First-principles data

Task: estimate the r2SCAN+SOC result for ordered BaGe1.5Si0.5 in P-6m2.
Answer: average volume per atom 27.6 Å³ per atom

Q: What does r²SCAN give for Nb2Mn in I4/mcm?
A: The density of states within about 0.2 eV of the Fermi energy is 1.038 states/eV per atom, the spin polarization around the Fermi energy is -8.52 % and the highest spin magnetic moment among all atomic sites is 2.258 Bohr magnetons.

Task: estimate the r2SCAN+SOC result for stannite Cu2HgGeS4 in I-42m (+1% biaxial strain in the (110) plane, other dimensions held).
Answer: E(ε) − E(0) 2.147 meV atom⁻¹ and average of the two in-plane principal stresses (tension taken as positive) 1.698 GPa

Q: What does SevenNet-l3i5 (machine-learned potential) give for Cu2SiSe3 in Imm2?
A: The lowest optical phonon frequency at Γ (imaginary shown as negative) is 59.48 cm-1.

Q: What does GGA-PBEsol give for Ba2SrO3 in Immm (remark: without LO-TO splitting)?
A: The highest optical phonon frequency at Γ is 323 cm-1.

Q: What does GAM give for Au3CoNi2O6 in C2/m (remark: not the ground state)?
A: The density of states within about 0.4 eV of the Fermi energy is 0.496 states/eV per atom, the spin polarization around the Fermi energy is 51.99 % and the highest spin magnetic moment among all atomic sites is 0.933 Bohr magnetons.

Q: What does PET-OMAD-S (machine-learned potential) give for ordered In0.6Al0.4P0.8Sb0.2 in R3m (remark: without LO-TO splitting)?
A: The highest optical phonon frequency at Γ is 429 cm-1.

Q: What does r²SCAN give for Zr3Sb2O3 in Cmcm?
A: The crystallographic density Dx is 5.381 g/cc, the mean nearest-neighbour distance is 2.209 Å, the lattice parameter a is 5.805 Å, the b-axis length is 11.20 Å, the c-axis length is 10.73 Å and the mean bond length between the Sb site and its 4 nearest neighbours is 2.937 Å.

Task: estimate the SevenNet-0 (machine-learned potential) result for Nb3Rh2Pt in P4/mmm.
Answer: formation energy from the elements -0.45 eV/atom

Q: What does MACE-MPA-0 (machine-learned potential) give for LaZrBi in P4/nmm?
A: The compression modulus is 66 GPa.

Q: What does r2SCAN+D3(BJ) give for ordered K0.5Rb0.5TlO in Cm (ε_biax = -2.4% in the (010) plane, all other strains zero)?
A: The εs is 9.2.

Q: What does GGA-PBEsol give for Ag3Sb in Pmmn (+0.75% biaxial strain parallel to (010)) (remark: without LO-TO splitting)?
A: The highest optical phonon frequency at Γ is 144 cm-1.

Q: What does MS2 give for Ga2AlBN4 in P-42m (+0.75% biaxial strain parallel to (001))?
A: The computed electronic band gap is 2.83 eV.

Q: What does LDA give for Rb2In2PbSn in P4mm?
A: The compression modulus is 23 GPa.

Task: estimate the optB88-vdW result for In2AuBi3 in Cm.
Answer: density of states within about 0.2 eV of the Fermi energy 0.529 states/eV per atom

Q: What does PET-OMAD-S (machine-learned potential) give for Pt2Cu3Ag3 in Fmmm?
A: The formation energy from the elements is 0.01 eV/atom.

Task: estimate the HSE result for ordered CuBS0.5Te0.5Se in C2 (remark: doubtful: it includes the strain energy of another functional's geometry).
Answer: formation energy referenced to the C2 phases of Cu2B2SSe3 and Cu2B2STe3 14.84 meV atom⁻¹

Task: estimate the HSE result for Ag2ZnGeS3Te in Cm.
Answer: electron band mass 0.17 mₑ

Q: What does SCAN give for Sc6As2PSe3 in C2/m (remark: doubtful: it includes the strain energy of another functional's geometry)?
A: The formation energy from the elements is -1.73 eV/atom.

Task: estimate the LDA result for ordered Cd0.2Hg0.2Zn0.6Te in Imm2.
Answer: average volume per atom 29.8 Å³ per atom

Q: What does r²SCAN give for AlB3SbAs3 in Cm?
A: The electron band mass is 0.34 mₑ.

Task: estimate the r²SCAN result for Au2AgZn4 in R-3m.
Answer: formation energy from the elements -0.17 eV/atom

Task: estimate the GGA-PBEsol result for MgCd2S3 in Immm.
Answer: θD from elastic constants 357.5 K

Task: estimate the r2SCAN+D3(BJ)-ATM result for LaLi2InO4 in P-3m1 (remark: doubtful).
Answer: harmonic average of the effective mass of holes over crystal directions 1.864 mₑ

Task: estimate the SCAN0 result for Cd2HgS2Te in Imm2.
Answer: computed electronic band gap 1.51 eV

Task: estimate the GGA-PBEsol result for VNi2Si3 in P-4m2.
Answer: elastic constant C33 269.5 GPa, elastic constant C44 66.17 GPa, isotropic Poisson ratio (VRH) 0.318, longitudinal wave speed cL in a polycrystal 7.071 km s⁻¹, vt (polycrystal) 3.651 km s⁻¹ and θD from elastic constants 515.7 K

Q: What does LDA give for YScGe2O7 in C2 (remark: doubtful: it includes the strain energy of another functional's geometry)?
A: The formation energy from the elements is -2.89 eV/atom.

Q: What does PET-MAD-S 1.6 (machine-learned potential) give for ordered LiMg0.25Zn0.75As in P-43m?
A: The formation energy from the elements is -0.69 eV/atom.

Q: What does AM05 give for Co3Pt in Pm-3m?
A: The lowest optical phonon frequency at Γ (imaginary shown as negative) is 124.1 cm-1.

Q: What does SevenNet-0 (machine-learned potential) give for Li2CdSnSe2Te2 in C2?
A: The compression modulus is 24 GPa.

Task: estimate the PET-OMAD-S (machine-learned potential) result for wurtzite GaP in P63mc (+1.5% biaxial strain in the (11-20) plane, other dimensions held).
Answer: E(ε) − E(0) 5.287 meV atom⁻¹ and average of the two in-plane principal stresses (tension taken as positive) 2.704 GPa

Q: What does GGA-PBEsol give for Ti2Nb2VN5 in P3m1?
A: The computed electronic band gap is 0.00 eV.